| formula | system | method | remark | W 4f7/2 core-level binding energy relative to EF (calibrated against one experimental peak) [eV] | W 4f7/2 binding energy shift relative to the substrate peak [eV] | W 4f7/2 XPS shift due to initial-state effects, measured from the substrate's own peak [eV] | screening component of the substrate-referenced tungsten 4f7/2 binding-energy shift [eV] |
|---|---|---|---|---|---|---|---|
| bare (110)-oriented tungsten surface | surface W atom (bonded to 10 W, and to C of the adsorbate; level with the adsorbate-free surface's top heavy atom; one of 2 alike) beside intact adsorbed benzaldehyde, coverage 0.88 × 10¹⁴ cm⁻² | r2SCAN ΔSCF on r2SCAN+rVV10 geometries | its lab check passed, but had no case like this | 31.19 | -0.20 | -0.03 | -0.17 |